First-principles data

Compound, Space group, System, expt., Method, Remark, E_form [eV/atom]
RePtS2Se2, Pm, -, -, rev-vdW-DF2, -, -0.2
monoclinic PdHgCu3, C2/c, -, -, r²SCAN, -, 0.0
monoclinic Ba6SSe3Te2, C2/m, -, -, WC, doubtful: it includes the strain energy of another functional's geometry, -2.1
orthorhombic RuPdNi2B2, Fmm2, -, -, r²SCAN, -, -0.1
trigonal Ga2InNAs2, P3m1, -, -, r²SCAN, -, -0.1
NiAs-type MgS, P63/mmc, -, MgS (Fm-3m): formation enthalpy -346 kJ/mol (298.15 K), r²SCAN-L, -, -1.6
tetragonal CrAu2Ni, I-4m2, -, -, GGA-PBEsol, -, 0.1
triclinic Ti3Au3Zn3Al2Ga, P-1, "P-1 ordering, 56% unlike pairs", -, GGA-PBEsol, -, -0.4
InGa3S4, R3m, -, -, r²SCAN+D3(BJ), -, -0.8
tetragonal Ba2TaNbO6, P4/mmm, -, -, SevenNet-l3i5 (machine-learned potential), -, -2.8
Rb2ScRuO6, Fm-3m, -, -, LDA, -, -2.1
rhombohedral Mg2Hg2ZnTe5, R3m, "R3m ordering, 12% unlike pairs", -, PET-OMAD-S (machine-learned potential), -, -0.4
trigonal Ti2Pt2Se7Te, P3m1, -, -, MS0, doubtful: it includes the strain energy of another functional's geometry, -0.8
rhombohedral Ru5Al2, R-3m, -, -, SevenNet-0 (machine-learned potential), -, -0.2
SnTe3, P4/nmm, started as P4/nmm, -, SevenNet-0 (machine-learned potential), doubtful: it includes the strain energy of another functional's geometry, -0.1
orthorhombic SnGe5C2, Pmm2, -, -, vdW-DF3-opt2, doubtful: it includes the strain energy of another functional's geometry, 0.4
monoclinic SiGeS4, C2, -, -, LDA, doubtful: it includes the strain energy of another functional's geometry, -0.6
rhombohedral Fr4CaP2, R-3m, -, -, r²SCAN+SOC, -, -0.3
monoclinic Au3Sc3S3Te2Se, Cm, -, -, r²SCAN, -, -1.1
orthorhombic TiV2C2, Immm, -, -, RPA@r²SCAN, -, -0.7
hexagonal W3MoS8, P-6m2, -, -, rev-vdW-DF2, -, -1.0
monoclinic CuAu5, P2/m, -, -, MACE-MPA-0 (machine-learned potential), -, 0.0
rhombohedral Ti7Si4, R-3m, -, -, GGA-PBEsol, -, -0.6
rhombohedral LiNbSe3, R-3, -, -, r²SCAN, -, -1.0
TaNb2MoC4, P1, P1 order, -, r²SCAN, -, -0.5
hexagonal Zr4CrAlN2, P-6m2, -, -, MACE-MPA-0 (machine-learned potential), -, -0.8
rhombohedral ZrTiPd2Si2, R3m, -, -, HSE06, -, -0.8
monoclinic CdHg4Se2Te3, C2/m, -, -, PET-MAD-S 1.6 (machine-learned potential), -, -0.2
monoclinic HfTaSe3Te, Pm, -, -, r²SCAN+rVV10, -, -1.1
orthorhombic InYS2, Cmme, -, -, SevenNet-0 (machine-learned potential), -, -1.3
SrPd2ZnAl, I-4m2, -, -, rSCAN, -, -0.6
tetragonal Sc4Pd4SnPb, P4/mnc, -, -, MACE-MPA-0 (machine-learned potential), -, -0.8